crystal	space group	theory	remark	result
B2 SrCd	-	DFT (PBEsol)	-	mean density of states in a window of roughly ±0.2 eV centred on E_F 0.682 states/eV per atom; ⟨v_F⟩ 5.799 10⁵ m/s
SnMgTe₂	R3̄m	DFT (PBE)	doubtful	mean density of states in a window of roughly ±0.2 eV centred on E_F 0.052 states/eV per atom